Calculated properties

Compound, Symmetry, Functional, Compression modulus [GPa]
rhombohedral In₅PAs₃Sb, R3m, PET-OMat-S (machine-learned potential), 46